Computed values

Ta2VRu5B2 in P4/mbm, #127 / r2SCAN / bulk modulus B: 305 GPa